Calculated properties

Crystal; Space group; Case; Theory; Remark; Result
quartz (O₂Si); P3₂21; carbon in an interstitial position (Cᵢ), charge +1, spin 1/2, about C1 symmetry, nucleus: Si with 3 O at 1.58 Å and 1 C at 1.97 Å, 2.69 Å from the atom with the most spin; DD-PBE0 on HSE06 geometries; "a lower, rearranged state exists; the isotropic part lacks core polarization"; "Fermi-contact hyperfine coupling a for silicon-29 -166 MHz; axial spin-dipolar term b of the ²⁹Si A-tensor (A∥ = a_iso + 2b) -16.8 MHz"
gas-phase reaction WSF⁻ → WF⁻ + S; -; -; ωB97M-V//ωB97X-D3(BJ); "not checked against measurements; a ground state's spin is unsure"; reaction energy for dissociation at 0 K 6.38 eV
gaseous Ru(acac)2(CO)2; -; acac: acetylacetonato; PBE0-D3(BJ); -; "total dipole moment 3.62 D; orbital energy of the HOMO -6.32 eV; theoretical ε_LUMO − ε_HOMO 5.09 eV; ZPE correction to the electronic energy 644.0 kJ mol⁻¹; S⦵(298 K) 625 J/(mol K); strongest infrared absorption peak, harmonic wavenumber 2091 cm^-1"
unsupported orthorhombic SnO₂(110) film (α-PbO₂ type, Pbcn, 4 cation layers); -; indices in the a, b, c = 4.7, 5.7, 5.2 Å setting, adsorbate-free; one-shot HSE06 on r2SCAN+rVV10 orbitals and geometries; "not checked against measurements; the k-mesh can miss a band edge"; mean IE of the two faces 8.33 eV
(000-1) surface of 4H-SiC with H adsorbed on the remaining sites; -; "reaction SiH3* + H* → SiH2* + H2(g) (elimination from an adsorbed fragment; the group's H leaves with the other site's H) at two neighbouring top atoms (C-SiH3 and C-H), A_cell = 0.98 nm²"; transition-state theory on rev-vdW-DF2//r2SCAN+rVV10; not checked against measurements; "log_10 of the elementary rate constant k in s⁻¹ for passage over the barrier at T = 1100 °C 0.3; log_10 of the elementary rate constant k in s⁻¹ for passage over the barrier at T = 1350 °C 2.3; log_10 of the elementary rate constant k in s⁻¹ for passage over the barrier at T = 1600 °C 3.8"
gaseous Ga(CH2Ph)Cl2; -; name: (benzyl)dichlorogallium; ωB97M-V//ωB97X-D3(BJ); -; "Ga 4p character of the excess-electron orbital in the relaxed anion 30 %; Ga 4s character of the excess-electron orbital in the relaxed anion 28 %; Cl 3p character of the excess-electron orbital in the relaxed anion 16 %; C 2p character of the excess-electron orbital in the relaxed anion 14 %; contribution from outside the free atoms' occupied shells to the extra electron's orbital in the optimised anion 8 %; RMS radius of the excess-electron orbital in the relaxed anion 2.1 Å"
t-HfO₂; -; calcium dopant on a hafnium site (CaHf), chemical potentials referenced to the elemental phases; r2SCAN with HSE06 band edges; not checked against measurements; "midgap formation energy 2.43 eV; stable charge state q at midgap EF -2 e"
polar orthorhombic (Pca21) HfO2 with Al on 3.12% of the cation sites and F on 1.56% of the anion sites; -; stress-free, one quasi-random Hf31AlO63F cell, uniform polarization reversal through the tetragonal structure; HSE06 on r2SCAN+rVV10 geometries; the tetragonal structure is distorted; theoretical band gap Eg (at the transition state) 6.3 eV
dissociative electron attachment to gas-phase Ir(CO)₂(NO) producing Ir(CO)(NO)⁻ and CO; -; -; PBE0-D3(BJ)//ωB97X-D3(BJ); not checked against measurements; 0 K thermochemical threshold energy 0.19 eV
gas-phase electron-impact dissociative ionization BCl(PH₃) + e⁻ → Cl⁺ + B(PH₃) + 2e⁻; -; -; r2SCAN-D4//ωB97X-D3(BJ); "not checked against measurements; a ground state's spin is unsure; the neutral has a lower form"; 0 K thermochemical threshold energy 17.62 eV
rutile TiO₂ with 2 Ti replaced by Al and 1 oxygen vacancy in a supercell of 16 formula units; -; +1% biaxially strained (100) film, most stable arrangement identified, space group P1, axes as in ideal rutile, single-domain state at constant strain and 0 K; DFT (LDA); "the same calculation in r2SCAN+rVV10 missed its lab check; the rutile cell can't hold a distortion that may lower it; the cell is polar, so this may be a frozen ferroelectric's response; r2SCAN+rVV10 missed a lab check of how strain shifts anatase's soft mode; undoped rutile TiO2 comes out much too soft"; "polarisation response to a 1 MV/cm field normal to the film, in the more polarisable sense 7.44 μC/cm²; dielectric energy storage density under 1 MV/cm perpendicular to the film for the softer field sign 3.64 J/cm³"
OH-terminated anatase TiO₂(001) (4.7 terminal OH nm⁻²); -; "surface Ti atom (bonded to 5 O, and to N of the adsorbate; 1.5 Å below the adsorbate-free surface's top heavy atom) beside the adsorbed product of the step O-H* + O-Ti(NMe2)3* → (O)2Ti(NMe2)2* + HNMe2 (earlier: Ti(NMe2)4 binds at O-H and loses NMe2 as HNMe2), adsorbed at a surface density of 0.78 × 10¹⁴ per cm²"; HSE06 ΔSCF on r2SCAN+rVV10 geometries; "its lab check passed, but had no case like this; the real surface's full reconstruction is left out; its calibration, in a metal, may not carry over; the product may have lower forms; less sure, as electrons probably drifted into a level that the hole pulls down; less sure for a transition metal in a compound"; binding energy Eb of the titanium 2p3/2 level with respect to the vacuum level of the surface without adsorbates (calibrated to one measured line) 463.34 eV
PdSrTl₂; Cmcm; after r2SCAN structural relaxation, unit cell with a < c < b; LAK; -; "ballistic conductance per unit area across the (001) plane 0.448 ×10¹⁵ S/m²; ballistic conductance per unit area across the (100) plane 0.541 ×10¹⁵ S/m²; ballistic conductance per unit area across the (010) plane 0.405 ×10¹⁵ S/m²; ballistic conductance per unit area across the (110) plane 0.527 ×10¹⁵ S/m²; ballistic conductance per unit area across the (101) plane 0.516 ×10¹⁵ S/m²; ballistic conductance per unit area across the (011) plane 0.459 ×10¹⁵ S/m²"
the reaction 2 PtCl2(CO)2(g) + 2 SiH2I2(g) → Pt2Si(s) + SiCl4(g) + 4 CO(g) + 2 H2(g) + 2 I2(g); -; -; ωB97M(2) with measured sublimation enthalpies and rev-vdW-DF2's formation energy of the solid; the same calculation in ωB97M-V missed its lab check; ΔH_rxn(298 K) -1.58 eV
amorphous phase of In-Ga-Zn-O with 1:2:1 cation stoichiometry; -; "Ga atom (bonded to 4 O; 3.73 Å from the defect) at an O vacancy (charge 0; the missing O was bonded to 1 In, 2 Ga and 1 Zn; nearest metals In at 1.4 Å, Ga at 1.8 Å, Zn at 2.5 Å, Ga at 2.5 Å and Ga at 3.5 Å)"; LAK on r2SCAN geometries; "such values missed their lab check; a learned potential made the glass; the sign means little, as η is near 1"; ⁷¹Ga quadrupolar coupling constant C_Q -22.7 MHz
O2 adsorbed on Si-terminated Mo3Si(110); -; -; optB88-vdW//rev-vdW-DF2; the same calculation in rev-vdW-DF2 missed its lab check on binding energies; "harmonic-oscillator adsorption free energy at 10 Pa, 200 °C -1.38 eV; harmonic-oscillator adsorption free energy at 10 Pa, 300 °C -1.14 eV; harmonic-oscillator adsorption free energy at 10 Pa, 400 °C -0.90 eV"
a-InZnO (In:Zn = 1:3); -; "H atom (neighbours Zn at 1.64 Å (which has 3 O), In at 1.84 Å (5 O); nearest O at 2.56 and 2.62 Å; H at 2.17 Å) at an O vacancy holding two H (charge 0; as two H on metals; the missing O was bonded to 2 In and 2 Zn; nearest metals Zn at 1.9 Å, Zn at 2.3 Å, In at 2.4 Å, In at 2.6 Å and Zn at 2.7 Å)"; HSE06 on r2SCAN geometries; "such values missed their lab check, which had only other elements; a learned potential made the glass; includes a lasting rearrangement of the glass"; "²H NMR quadrupolar coupling parameter C_Q 0.079 MHz; quadrupolar asymmetry parameter ηQ 0.23"
loss of one H atom from adsorbed Ti(NH₂)I₂ to the N/Ti-terminated TiN(100) surface, leaving Ti(NH)I₂* and H*; -; -; harmonic transition-state theory on RPBE//rev-vdW-DF2; -; "decadic logarithm of the forward rate coefficient in s⁻¹ at 200 °C 3.4; decadic logarithm of the forward rate coefficient in s⁻¹ at 300 °C 5.1; decadic logarithm of the forward rate coefficient in s⁻¹ at 400 °C 6.2; log10 of the reverse reaction rate per site in s⁻¹ at unit coverages and 300 °C 6.5"
gas-phase dissociative ionization e⁻ + borazine → H5B3N3⁺ (SMILES [B]1NBNBN1) + H + 2 e⁻; -; -; CCSD(T)//ωB97X-D3(BJ); not checked against measurements; 0 K thermochemical threshold energy 11.35 eV
homogeneous gas reaction in which SiH₂Cl₂ and SiH₃N(CH₃)₂ swap ligands to yield SiHCl₂N(CH₃)₂ and SiH₄; -; -; r2SCAN-D4//ωB97X-D3(BJ); "not checked against measurements; part of the path wasn't followed, so the barrier may be higher"; H(TS) − H(separated reactants) at 298 K on the singlet (S = 0) surface 61.5 kJ mol⁻¹
a-SiO₂-coated a-InGaZnO₄; -; "O atom (bonded to 2 Si at 1.64 to 1.66 Å and 1 In at 2.43 Å; 5.4 Å from the defect's centre; 3.0 Å into the amorphous SiO2 from the interface) at an O vacancy (charge 0; 1.3 Å into the amorphous InGaZnO4 from the interface) in a stack"; DFT-HSE06; "one small model of the interface; includes a wider rearrangement of the stack"; q_IAO(O) in the ground state -0.89 e
the gas-phase dissociative ionization e⁻ + GaCl2(OH) → GaCl(OH) + Cl⁺ + 2 e⁻; -; -; r2SCAN-D4//ωB97X-D3(BJ); not checked against measurements; 0 K thermochemical threshold energy 17.16 eV
gas-phase dissociative electron attachment e⁻ + BH(OEt) → BH + OEt⁻; -; -; CCSD(T)//ωB97X-D3(BJ); not checked against measurements; 0 K thermochemical threshold energy 3.34 eV
gaseous CFBr2I; -; name: dibromofluoroiodomethane; binary-encounter-Bethe (BEB) theory on Hartree-Fock orbitals with an ωB97M-V threshold; not checked against measurements; "Maxwellian-averaged ionization rate coefficient at an electron temperature of 2 eV 4.6e-16 m³/s; Maxwellian-averaged ionization rate coefficient at an electron temperature of 3 eV 3.7e-15 m³/s; Maxwellian-averaged ionization rate coefficient at an electron temperature of 5 eV 2.3e-14 m³/s; Maxwellian-averaged ionization rate coefficient at an electron temperature of 10 eV 1.1e-13 m³/s"
CH₂NH₂* → CH₂* + NH₂* on Si-terminated tetragonal WSi₂(112); -; -; r2SCAN+rVV10//rev-vdW-DF2; "not checked against measurements; the surface itself rearranges"; ΔE_rxn (species adsorbed separately) -1.00 eV
bilayer PtS₂ in antiparallel alignment as it slides from the AbC AcB to the AbC BaC configuration; -; ε_biaxial = +4%, registry given bottom first, anions in caps; DFT (LDA); the same calculation in r2SCAN+rVV10 missed its lab check; shear soliton width (Frenkel-Kontorova model) 2.93 nm
the reaction Ru(PhEt)(chd)(g) + 5/2 CH3OH(g) → Ru(s) + 7 C2H4(g) + 5/2 CO(g); -; PhEt: ethylbenzene, chd: 1,3-cyclohexadiene; optB88-vdW//rev-vdW-DF2; this method missed its lab check, putting depositions too far uphill; "reaction energy without zero-point or thermal corrections 5.11 eV; Gibbs free energy change at 200 °C for gaseous reactants and products each at 1 bar -0.33 eV; Gibbs free energy change at 300 °C for gaseous reactants and products each at 1 bar -1.34 eV; Gibbs free energy change at 400 °C for gaseous reactants and products each at 1 bar -2.33 eV"
InGaZnO4; P2/m; vacancy of Ga next to a vacancy of O, Ga and Zn ordered in rows, charge 0, spin 1/2, on the O site with 2 Ga and 2 Zn at a mean 1.99 Å, about C1 symmetry, nucleus: Zn with 4 O at 1.96 to 1.99 Å, 1.99 Å from the atom with the most spin; r2SCAN on HSE06 geometries; the isotropic part lacks core polarization; "isotropic hyperfine coupling constant of ⁶⁷Zn -17.5 MHz; axial component (A∥ − A_iso)/2 of the ⁶⁷Zn hyperfine tensor -2.14 MHz"
initially bare Si(100), with buckled dimers (p(2×2)), after adding 10.2 Cl per nm²; -; one impact of a neutral 25 eV Ar atom, incident along the normal, aimed at a point 0.1 Å from the middle of the widest gap between the top atoms, on a line that passes 0.29 Å from Cl 1.1 Å below the top and 0.60 Å from Si 3.0 Å below the top, slab at 0 K; r2SCAN molecular dynamics; "not checked against measurements; one trajectory, not a mean"; "number of the slab's bonds left broken (between the atoms that remain, after relaxing) 2; number of new bonds in the slab (between the atoms that remain, after relaxing) 2"
wurtzite OZn; P6₃mc; sodium–magnesium complex (NaZn–MgZn), charge -1, atom: Na with 4 O at 2.18 to 2.19 Å, part of the defect; r2SCAN ΔSCF; such values missed their lab check, which had only other elements; "Na 1s binding energy minus that of sodium substituting for zinc in charge state -1 0.01 eV; initial-state Na 1s binding-energy shift with respect to the Na_Zn defect with charge -1 0.01 eV; final-state contribution to the Na 1s core-level shift relative to Na on the Zn site in charge state -1 0.00 eV"
the gas-phase dissociative electron attachment e⁻ + Nb(NH2)3 → Nb(NH2)2⁻ + NH2; -; -; r2SCAN-D4//ωB97X-D3(BJ); not checked against measurements; 0 K thermochemical threshold energy 3.53 eV
pristine Mo(110); -; dicarbonyl(cyclopentadienyl)(ethyl)ruthenium adsorbed, in-plane cell area 1.12 nm²; rev-vdW-DF2//r2SCAN+rVV10; this method missed its lab check on desorption; molecular E_ads, negative for exothermic adsorption -3.86 eV